| crystal | symmetry | case | method | cell volume per atom [Å³/atom] |
|---|---|---|---|---|
| rhombohedral Ti₈SiC₃ | No. 166 | +1.2% biaxial strain in the (10-10) plane | DFT-PBEsol | 14.7 |
| rhombohedral Hg₂Pb₃SSe₄ | No. 160 | - | hybrid DFT (HSE06) | 34.2 |
| Rh3GaC | Pm-3m | - | r²SCAN+rVV10 | 12.8 |
| rhombohedral TiNb₂Pt₄Al | No. 166 | - | DFT-PBEsol | 15.8 |
| tetragonal FeCoPd₆ | No. 123 | - | EAM (force field) | 14.0 |
| BiMn2F9 | P-3m1 | - | PET-OMat-S (machine-learned potential) | 17.5 |
| triclinic Pb₄H₆Cl₁₀Si₄ | No. 2 | at 4.5 GPa | r²SCAN+D3(BJ) | 19.6 |
| orthorhombic Mg₄La₂AuAg | No. 38 | +3.6% biaxial strain in the (010) plane | DFT-PBEsol | 24.8 |
| Ni3AgSb2Bi | Cm | +0.75% uniaxial strain along [001] | DFT-PBEsol | 17.7 |
| monoclinic Cs₂SiS₃ | No. 12 | +1% uniaxial strain along [100] | DFT-PBEsol | 32.6 |
| rhombohedral CuGaSi₂O₆ | No. 146 | at 5 GPa | PET-OMat-S (machine-learned potential) | 9.0 |
| tetragonal In₃P₂As | No. 115 | P-4m2 order with 44% unlike pairs | GFN1-xTB (tight binding) | 27.0 |